DFT results

Crystal, System, Theory, Remark, Result
amorphous Ga2O3, "O atom (bonded to 3 Ga at 1.85 to 1.92 Å), pristine structure from quench run 5", r2SCAN with semicore states, such values missed their lab check; a learned potential made the glass, ¹⁷O C_Q 5.76 MHz
bare Ru(0001), "band of the antisymmetric Ru-C stretch of CH2 bonded to three Ru (the lower in wavenumber of 2 such; one mode per cell) at the reacting site after the step Me* → CH2* + H* (earlier: Me is adsorbed alone), 1.0 nm² cell", GGA-PBEsol, not checked against measurements; the product may have lower forms, IR intensity per cell with the field normal to the surface 0.1 km/mol
AlH(CH3)2Cl* + RuCl3* -> Ru(CH3)Cl3* + AlH(CH3)Cl* on Al/Ru-terminated RuAl (110), -, optB88-vdW//rev-vdW-DF2, this method puts whole depositions too far uphill, reaction energy with each species adsorbed separately -1.23 eV
NH3-mediated Si–Ge bond hydrolysis in SiH(GeH3)2–GeH3 (SiGe cluster model) in water, "1 M etchant, +3 explicit H2O, direct reaction, no adduct formed", ωB97M-V/SMD//B3LYP-D4, this method missed its lab check, "Gibbs free energy of association of the separated reactants into the reactant complex at 25 °C 29.1 kJ mol⁻¹; Gibbs free energy ΔG of transition state 1 (where Si–O forms, Si–Ge breaks and H is transferred) relative to the reactants at infinite separation at 25 °C 79.9 kJ mol⁻¹; relative free energy of the post-cleavage intermediate carrying a new group on its center (25 °C, sum of isolated reactants set to zero) 56.5 kJ mol⁻¹; G(TS2) − G(separated reactants) for H transfer at 25 °C 70.9 kJ mol⁻¹; ΔG of the product complex vs. separated reactants (25 °C) -19.5 kJ mol⁻¹"
the aqueous oxidation of the Ga-P bond of Ga(OH)2(H2O)-PH2 (a cluster model of GaP) by H2O2, "3 further explicit waters, etchant at 1 mol/L, multistep oxidation", B3LYP-D4/C-PCM, "this method missed its lab check; the metal has fewer neighbors than in many solids, so may react far more easily than its film; the metal may hold too few waters; ωB97M-V's barriers on metals are below measured ones", ΔG at 25 °C from the lower to the upper of the two points defining the ωB97M-V barrier 85.0 kJ mol⁻¹
PH3 on GaN(10-10) with every surface Ga bonded to one F and every surface N bonded to one H, "molecular adsorption, coverage 1.01 nm⁻²", rev-vdW-DF2//r2SCAN+rVV10, not checked against measurements, E_ads (negative for stable adsorption) -0.38 eV
amorphous In-Zn-O with In:Zn = 1:3, "Zn atom (bonded to 4 O; 3.76 Å from the defect) at an O vacancy (charge +2; the missing O was bonded to 4 Zn; nearest metals Zn at 1.9 Å, Zn at 2.1 Å, Zn at 2.4 Å, Zn at 2.9 Å and Zn at 2.9 Å)", r²SCAN, such values missed their lab check; a learned potential made the glass, zinc-67 quadrupolar coupling C_Q -12.2 MHz; electric field gradient asymmetry parameter 0.21
diffusion of Mg along the Σ11 (113)[1-10] symmetric tilt GB in fcc Cu, -, RPBE, the same calculation in r2SCAN missed its lab check, ΔE for moving the solute from its most stable bulk Cu site to the segregation site (negative = downhill) -0.20 eV